We ran r2SCAN meta-GGA on Mn at the Σ9 (221)[1-10] symmetric tilt grain boundary in fcc Rh (most stable site, one solute atom per 0.87 nm²) and found that its distance from the Mn solute to the nearest Rh atom is 2.67 angstrom, its Bader partial charge of the Mn impurity atom is 0.92 e, its Hirshfeld magnetic moment on the Mn solute atom is 3.68 μ_B and its V_Voronoi of the Mn solute is 13.8 Å3. We ran r2SCAN meta-GGA on Mn substituting for Rh at the Σ5 (310)[001] symmetric tilt grain boundary in RhAl with the CsCl structure (solute at its minimum-energy site, area per solute 0.84 nm²) and found that its distance from the Mn solute to the nearest Rh atom is 2.43 angstrom, its distance from the Mn solute to the nearest Al atom is 2.64 angstrom, its Bader partial charge of the Mn impurity atom is 0.35 e, its Hirshfeld magnetic moment on the Mn solute atom is 3.74 μ_B and its V_Voronoi of the Mn solute is 15.2 Å3.